NaAcSeTe (R3m) / r2SCAN meta-GGA / electron effective mass m* 0.50 m0
Sr$_2$AlBiO$_6$ (I4/m, No. 87) / HSE06 hybrid DFT / electron effective mass m* 0.34 m0
ordered Mg$_{0.25}$Cd$_{0.5}$Hg$_{0.25}$S (I-42m, No. 121) / r2SCAN meta-GGA / electron effective mass m* 0.18 m0
NaAuI$_2$ (P6$_3$/mmc, No. 194) / DFT (PBEsol) / electron effective mass m* 0.37 m0
LuAl$_2$N$_3$ (Imm2, No. 44) / r²SCAN+rVV10 / electron effective mass m* 0.48 m0
CdBi$_2$PbO$_6$ (R3, No. 146) / DFT (PBEsol) / electron effective mass m* 2.26 m0
AlPS3Se (P1) / mBJ / electron effective mass m* 0.88 m0
Rb$_3$RhH$_6$ (Fm-3m, No. 225) / WC / electron effective mass m* 0.53 m0